| Formula | Space group | Functional | Spin-orbit-induced spin splitting in the valence band [meV] | Linear spin-splitting coefficient for holes [eV Å] | Conduction-band spin splitting Δc [meV] | Conduction-band spin-splitting constant α [eV Å] |
|---|---|---|---|---|---|---|
| α-BaCaAlF7 | - | r²SCAN + SOC | 0.00 | 0.00 | 0.00 | 0.00 |
| BaGaTaO5 | C2/c | r²SCAN + SOC | 0.00 | 0.00 | 0.00 | 0.00 |
| MgSi16O32 | P2/m | r²SCAN + SOC | 0.00 | 0.00 | 0.00 | 0.00 |
| CoIn(BO3)2 | R-3 | r²SCAN + SOC | 0.00 | 0.00 | 0.00 | 0.00 |